Calculated properties

- trisilylamine adsorbed on hydroxylated hexagonal La2O3(0001), with 10.0 OH per nm², coverage 0.83 per nm², intact: r²SCAN+rVV10 (remark: not checked against measurements; one of several forms of this termination; the surface is metastable, as it has a lower form; a bond of the surface opens) electronic adsorption energy ΔE_ads, exothermic negative -1.28 eV
- SiH2I2 adsorbate on Co/Si-terminated CoSi(100) with a preadsorbed iPr-amd density of 1.3 nm⁻², 1.56 nm² cell, iPr-amd: N,N'-diisopropylacetamidinate: rev-vdW-DF2 (remark: this method missed its lab check on clean surfaces) adsorbate binding energy (negative = attractive) -2.10 eV
- Pt(MeCp)Me3 adsorbed on bare θ-TaN(0001), ending in Ta, coverage 1.12 per nm², intact: r²SCAN+rVV10 (remark: this method missed its lab check; partly dissociated, with a bond stretched by over 18%; the surface is metastable, as it has a lower form; at best metastable, as a reacted form is lower in r2SCAN+rVV10) electronic adsorption energy ΔE_ads, exothermic negative -6.46 eV
- RuCp2 adsorbed on InP(100)-(2×2), ending in P dimers with one H each, coverage 0.72 per nm², intact: rev-vdW-DF2//r²SCAN+rVV10 (remark: not checked against measurements) electronic adsorption energy ΔE_ads, exothermic negative -0.59 eV
- HCOOH adsorbed on Ru(10-15) precovered with 8.9 CO per nm², 1.35 nm² cell: RPBE//rev-vdW-DF2 (remark: the same calculation in rev-vdW-DF2 missed its lab check on clean surfaces; the layer rearranges into a higher form than its reference, and a lower one may exist; the search may have missed a lower arrangement of the layer) adsorbate binding energy (negative = attractive) 0.38 eV
- NF3 adsorbed on the bare (111) facet of Pd, coverage 0.95 per nm², intact: vdW-DF2 (remark: the same calculation in r2SCAN+rVV10 missed its lab check; at best metastable, as a reacted form is lower in r2SCAN+rVV10) electronic adsorption energy ΔE_ads, exothermic negative -0.22 eV
- SiH4 adsorbed on Si-terminated PtSi(011) (axes b < a < c) precovered with 17.7 Pt per nm², 1.58 nm² cell: r²SCAN+rVV10//rev-vdW-DF2 (remark: the same calculation in rev-vdW-DF2 missed its lab check on clean surfaces; an adsorbed state may be short-lived; it may split as it lands) adsorbate binding energy (negative = attractive) -0.34 eV, shift in adsorption energy vs. the clean surface (positive if weaker) -0.11 eV
- AlH2(CH2CHCH2) adsorbed on Al-terminated NiAl(100): optB88-vdW//rev-vdW-DF2 (remark: the same calculation in rev-vdW-DF2 missed its lab check; some starts fell apart, so it may be short-lived) adsorbate binding energy (negative = attractive) -3.28 eV, formation energy referenced to solid Al and gas-phase CH4 and H2 0.63 eV
- Rh(acac)(CO)2 adsorbed on Rh(211) precovered with 5.6 Al per nm², 1.78 nm² cell, acac: acetylacetonate: RPBE//rev-vdW-DF2 (remark: the same calculation in rev-vdW-DF2 missed its lab check on clean surfaces; it may split as it lands) adsorbate binding energy (negative = attractive) -2.96 eV
- Al(C2H5)2(EtCp) adsorbed on Al-terminated Ni2Al3(10-11): optB88-vdW//rev-vdW-DF2 (remark: the same calculation in rev-vdW-DF2 missed its lab check; an adsorbate's ring lies on the surface, and has nearly left its metal) adsorbate binding energy (negative = attractive) -2.19 eV, formation energy referenced to solid Al and gas-phase CH4 and H2 7.31 eV
- HBr/monolayer MoSe2, freestanding, coverage 0.66 per nm², intact: RPBE-D3//r²SCAN+rVV10 (remark: not checked against measurements) electronic adsorption energy ΔE_ads, exothermic negative -0.22 eV
- Ni(CO)4 on δ-Ni2Si(100) in the b < a < c setting, Ni-terminated, precovered with I (4.8 nm⁻²), 1.05 nm² cell: optB88-vdW//rev-vdW-DF2 (remark: the same calculation in rev-vdW-DF2 missed its lab check on clean surfaces; the layer rearranges into a higher form than its reference, and a lower one may exist; it may split as it lands) adsorbate binding energy (negative = attractive) -1.91 eV
- Nb(CH3)3Cl2 adsorbed on Si-terminated NbSi2(10-12) precovered with 3.3 N(CH3)2 per nm², 1.53 nm² cell: r²SCAN+rVV10//rev-vdW-DF2 (remark: the same calculation in rev-vdW-DF2 missed its lab check on clean surfaces; the layer rearranges into a higher form than its reference, and a lower one may exist; the search may have missed a lower arrangement of the layer) adsorbate binding energy (negative = attractive) -0.94 eV, shift in adsorption energy vs. the clean surface (positive if weaker) 0.74 eV
- Ir(acac)3 adsorbed on Ir(211) precovered with 1.1 acac per nm², 1.82 nm² cell, acac: acetylacetonate: r²SCAN+rVV10//rev-vdW-DF2 (remark: the same calculation in rev-vdW-DF2 missed its lab check on clean surfaces) adsorbate binding energy (negative = attractive) -3.40 eV, shift in adsorption energy vs. the clean surface (positive if weaker) 0.59 eV
- Si2H6 adsorbed on Si-terminated Mo3Si(110) precovered with 3.0 CO per nm², 1.35 nm² cell: rev-vdW-DF2 (remark: this method missed its lab check on clean surfaces; an adsorbate has partly split) adsorbate binding energy (negative = attractive) -1.72 eV, shift in adsorption energy vs. the clean surface (positive if weaker) 0.00 eV
- WBr5* on Si-terminated tetragonal WSi2(112) with Cl* preadsorbed at 6.4 nm⁻², 1.24 nm² cell: r²SCAN+rVV10//rev-vdW-DF2 (remark: the same calculation in rev-vdW-DF2 missed its lab check on clean surfaces; the surface itself rearranges; the layer rearranges into a higher form than its reference, and a lower one may exist; the layer has a lower arrangement that the search missed; may include a further rebuilding of the surface) adsorbate binding energy (negative = attractive) -0.77 eV
- TaI5 adsorbed on Al-terminated Al3Ta(110) precovered with 5.7 I per nm², 1.4 nm² cell: RPBE//rev-vdW-DF2 (remark: the same calculation in rev-vdW-DF2 missed its lab check on clean surfaces) adsorbate binding energy (negative = attractive) 0.41 eV
- CH3 on Al/Sc-terminated Al3Sc(111) with 8.6 preadsorbed Br atoms/nm², 1.16 nm² cell: optB88-vdW//rev-vdW-DF2 (remark: the same calculation in rev-vdW-DF2 missed its lab check on clean surfaces) adsorbate binding energy (negative = attractive) -1.23 eV, shift in adsorption energy vs. the clean surface (positive if weaker) 0.92 eV
- MoCl5 adsorbed on fluorinated rutile TiO2(110) with 5.2 terminal and 5.2 bridging F per nm², coverage 0.87 per nm², intact: HSE06-D3//r²SCAN+rVV10 (remark: not checked against measurements; the program warned about an electronic state; the gap nearly closes, so it's sensitive to the cell and method; depends on the slab's thickness; the surface is metastable, as it has a lower form) electronic adsorption energy ΔE_ads, exothermic negative -0.61 eV
- MoO2Br2 on Mo(110) with 10.7 preadsorbed CO per nm², 1.12 nm² cell: rev-vdW-DF2 (remark: this method missed its lab check on clean surfaces; it may split as it lands) adsorbate binding energy (negative = attractive) -1.32 eV, shift in adsorption energy vs. the clean surface (positive if weaker) 4.11 eV
- HfCp(NMe2)3 adsorbed on Si(111), with one Cl on each top Si atom, coverage 0.87 per nm², intact: rev-vdW-DF2//r²SCAN+rVV10 (remark: not checked against measurements; the gap nearly closes, so it's sensitive to the cell and method) electronic adsorption energy ΔE_ads, exothermic negative -0.55 eV
- TiF4 adsorbed on Al-terminated γ-TiAl(110) precovered with 17.5 Al per nm², 1.37 nm² cell: r²SCAN+rVV10//rev-vdW-DF2 (remark: the same calculation in rev-vdW-DF2 missed its lab check on clean surfaces; the slab's lower magnetic state isn't used) adsorbate binding energy (negative = attractive) -2.09 eV, shift in adsorption energy vs. the clean surface (positive if weaker) 0.81 eV
- atomic F adsorbed on Si-terminated C54-TiSi2(111) precovered with 13.2 F per nm², 1.36 nm² cell: rev-vdW-DF2 (remark: this method missed its lab check on clean surfaces; the surface itself rearranges; the layer rearranges into a lower form than its reference; the layer has a lower arrangement that the search missed; the search may have missed a lower arrangement of the layer; may include a further rebuilding of the surface; the layer is metastable) adsorbate binding energy (negative = attractive) -5.89 eV
- Zr(NMe2)4 adsorbed on fluorinated bixbyite Y2O3(111), with 3.1 bridging F per nm², coverage 0.52 per nm², intact: r²SCAN+rVV10 (remark: not checked against measurements) electronic adsorption energy ΔE_ads, exothermic negative -2.73 eV